With SCAN, we obtain for Ga$_5$AlP$_2$NAs$_3$ [Pm, no. 6] (remark: doubtful: it includes the strain energy of another functional's geometry) an enthalpy of mixing ΔH$_{mix}$ from the Pm end members Ga$_5$AlP$_3$As$_3$ and Ga$_5$AlN$_3$As$_3$ of 46.02 meV per atom.